Computed values

r2SCAN gives GdPdAu6 in Fm-3m (remark: the magnetic order is undecided) a magnetic moment of 0.9 μB per atom.
r2SCAN gives ScVMo2C4 in P-3m1 a magnetic moment of 0.0 μB per atom.